First-principles data

- LuTiO$_3$ [Cc, #9]: r²SCAN+U bulk modulus B 167 GPa
- ThHf$_2$Fe$_9$ [R3m, #160]: r²SCAN bulk modulus B 134 GPa
- chalcopyrite ZnGeAs$_2$: r²SCAN bulk modulus B 70 GPa
- Na$_3$Co$_4$Sn$_{13}$ [Pm$\bar{3}$n, #223]: r²SCAN bulk modulus B 67 GPa
- Zr$_6$Mn$_7$ [C2/m, #12]: r²SCAN bulk modulus B 80 GPa
- Ti$_6$Cr$_6$Ge$_5$Sb [P$\bar{6}$2m, #189]: r²SCAN bulk modulus B 116 GPa
- Co$_4$NiB [Cmcm, #63]: r²SCAN bulk modulus B 214 GPa
- Heusler Ni$_2$VGa: r²SCAN bulk modulus B 206 GPa
- C$_5$H$_4$O$_3$N$_2$S$_2$ [P$\bar{1}$, #2]: r²SCAN+rVV10 bulk modulus B 23 GPa
- Ti$_2$Si$_2$O$_7$ [C2/c, #15]: r²SCAN+U bulk modulus B 174 GPa
- Co$_2$O$_3$ [I$\bar{4}$m2, #119]: r²SCAN+U+rVV10 bulk modulus B 75 GPa
- Li$_2$NiMn$_2$AlO$_8$ [P2$_1$, #4]: r²SCAN+U bulk modulus B 148 GPa